Within HSE06 on r²SCAN geometries, a Ga atom (neighbours O at 1.80, 1.85, 1.85 and 1.88 Å; nearest metal Zn at 2.94 Å; 2.54 Å from the defect) at interstitial H (charge 0; as H on metal; nearest metals Zn at 1.7 Å, Zn at 1.7 Å, Ga at 2.5 Å, Zn at 2.9 Å and In at 3.4 Å) in amorphous In-Ga-Zn-O (In:Ga:Zn = 1:3:6) (remark: a learned potential made the glass; the structure isn't a minimum in HSE06; this method's Ga and In couplings were 30 to 70% too small in two measured radicals; the isotropic part lacks core polarization; this form is never the stable one in HSE06) is found to have a ⁶⁹Ga isotropic hyperfine coupling constant of -29.2 MHz, a gallium-69 principal hyperfine value of least magnitude of -28.6 MHz, an intermediate-magnitude ⁶⁹Ga A-tensor principal component of -29.6 MHz and a largest-magnitude principal component of the gallium-69 hyperfine interaction of -29.6 MHz.
Sn on the B site (Sn_B) in zinc-blende BP (charge state +1) was studied in DFT-HSE06 (remark: from a small supercell, whose images affect the defect strongly), where its isotropic on-site force constant of Sn equals 23.4 eV/Å².
Within transition-state theory on ωB97M-V//r²SCAN+rVV10, the reaction O-H* + O-GaMe2* → (O)2GaMe* + CH4 (later ligand exchange; following O-H* + GaMe3 → O-GaMe2* + CH4; the grafted Ga is bonded to one O and one OH of the surface) on hydroxyl-terminated β-Ga2O3(010), 5.8 terminal OH and 5.8 bridging OH per nm² (surface cell area 1.37 nm²) (remark: r2SCAN+rVV10 missed its lab check on barriers) is found to have a log10(k/s⁻¹) at 100 °C of 2.3, a log10(k/s⁻¹) at 200 °C of 4.7, a log10(k/s⁻¹) at 300 °C of 6.2 and a log10(k/s⁻¹) at 400 °C of 7.4.
Within ωB97M-V//PBE0-D3(BJ), the gas-phase reaction SiH2(NEt2)2 → Si(NEt2)2 + H2 is found to have a heat of reaction at 298 K (ΔH, negative if exothermic) of 138.0 kJ/mol, a G(products) − G(reactants) at 298 K and 1 bar of 105 kJ/mol, a G(products) − G(reactants) at 500 K and 1 bar of 81 kJ/mol and a G(products) − G(reactants) at 700 K and 1 bar of 56 kJ/mol.